Formula  Space group  System  Theory  Remark  Result
Hdmap adsorbed on Al-terminated θ-CuAl2(001)  -  Hdmap: 1-dimethylamino-2-propanol  RPBE//rev-vdW-DF2  the same calculation in rev-vdW-DF2 missed its lab check  ΔE_ads (negative for stable adsorption) -0.09 eV; reaction energy of formation from gaseous CH4, H2O, NH3 and H2 5.55 eV
pyrite-type AuSb2  -  r2SCAN structure  GGA-PBEsol  -  mean Fermi velocity v_F 7.70 ×10⁵ m/s
neutral loss of OH on electron ionization of gaseous AlH(OH) (products: AlH⁺ + OH + 2 e⁻)  -  -  ωB97M-V//ωB97X-D3(BJ)  not checked against measurements  0 K thermochemical limit for the reaction 12.07 eV
3C-SiC:B (F-43m, [B] = 3.0×10²¹ cm⁻³, 6.25% of Si sites)  -  periodic array of neutral dopants, at the undoped r2SCAN lattice, no spin-orbit coupling  r²SCAN  not checked against measurements  impurity scattering potential for holes (rms matrix element times cell volume) at q = 1.02 Å⁻¹ and 0.17 eV from the valence band edge 31 eV Å³
hydrogenated amorphous silicon carbon nitride (SiCN:H) with 21 at.% H (model composition Si46N32C26H28)  -  reaction Si-H + H2O → Si-OH + H2 of one molecule with one Si-H bond, at one 1.46 Å bond picked as typical, with the attacked Si bonded to 1 H and 3 N, and the leaving H to 1 Si, at the transition state  r2SCAN+rVV10  the glass is a bond-switching model  net Bader charge of the silicon atom under attack 3.07 e; QTAIM charge of the leaving H atom -0.50 e; Bader charge of the oxygen from the molecule -1.33 e; Bader charge q(H) of the transferred atom 0.39 e
Al(N(CH3)2)2Cl* dissociation to Al(N(CH3)2)Cl* + N(CH3)2* on the Al/Ni termination of NiAl(110)  -  -  optB88-vdW//rev-vdW-DF2  this method puts whole depositions too far uphill  reaction energy at infinite separation of the adsorbed species 0.65 eV
wurtzite-type GaN with dysprosium substituted on 25% of the cation sites  -  stress-free, one quasi-random Ga36Dy12N48 cell, single domain  LDA  not checked against measurements  33 component of the piezoelectric stress tensor e 1.61 C m⁻²; 31 component of the piezoelectric stress tensor e -0.64 C m⁻²; 15 component of the piezoelectric stress tensor e -0.34 C m⁻²; e31,f piezoelectric coefficient of a substrate-clamped film -1.40 C m⁻²
ZrSiO4  I41/amd  As on O's site, in the growth that favours it most, with chemical potentials relative to the elements of 0 eV for As and -4.3 eV for O  r2SCAN with HSE06 band edges  an unsure finite-size correction; not checked against measurements  formation energy in the +5 charge state with the Fermi level at the valence band maximum -8.13 eV; formation energy in the +4 charge state with the Fermi level at the valence band maximum -5.43 eV; formation energy in the +3 charge state with the Fermi level at the valence band maximum -3.33 eV
amorphous In-Ga-Zn oxide (In:Ga:Zn = 3:1:2)  -  In atom (bonded to 5 O; to 6 O without the defect; 2.41 Å from the defect) at interstitial H (charge -1; as a hydroxyl; nearest metals In at 2.3 Å, In at 2.4 Å, In at 2.4 Å, In at 2.8 Å and In at 2.9 Å)  r²SCAN  not checked against measurements; a learned potential made the glass; it may ionize in a larger cell; metals trap two of the electrons, and in HSE06 such forms are almost never as stable as charge +1; without the cell's charged background, about 0.2 eV higher per unit of positive charge; with the core hole its sign may differ  In 1s BE shift (initial state only) vs. mean In BE of the defect-free film -0.10 eV; defect-induced initial-state shift in the In 1s binding energy of the same atom 0.26 eV
methylated a-SiO2 (SiOCH model) with 2.8 Si-CH3 and 1.4 OH per nm²  -  reaction O-H* + MoO2Cl2 → O-MoO2Cl* + HCl at a full inhibitor layer of trimethoxy(propyl)silane (bound by Si(nPr)(OMe)3 + H* → SiC5H13O2* + CH4O; 0.7 per nm²), 1.45 nm² cell  r2SCAN+rVV10  not checked against measurements; one patch of a glass that a learned potential made; the slab may have a lower form  E_TS − E(separated reactants) 0.60 eV; activation barrier relative to the adsorbed state 1.18 eV; final-state energy with products adsorbed, relative to reactants at infinite separation 0.00 eV; reaction energy including product desorption, relative to the separated reactants 0.37 eV
P21/c HfO2 with 18.8% of the cations replaced by Cr, charge-balanced by O vacancies at 4.69% site concentration  -  stress-free, one quasi-random Hf26Cr6O61 cell  r2SCAN+rVV10  -  orientationally averaged static dielectric constant, clamped cell 16.7; smallest principal value of ε_r^S (static) 14.4; intermediate principal static κ at fixed strain 17.5; largest principal low-frequency dielectric constant, clamped (fixed strain) 18.3
Si(111) capped by a monolayer of H, one on each topmost Si  -  etch step (*Si)3SiH + H2O(g) → (*Si)3Si(OH) + H2(g) (H2O replacing H), 1.15 nm² cell  ωB97M-V//r2SCAN+rVV10 with a CCSD(T) cluster correction  not checked against measurements  pre-reaction adsorption energy, negative for a bound state -0.11 eV; reaction energy at infinite separation of both reactants and products -0.53 eV; energy of reaction from the isolated reactants to the adsorbed products, without desorption -0.57 eV; product desorption energy 0.05 eV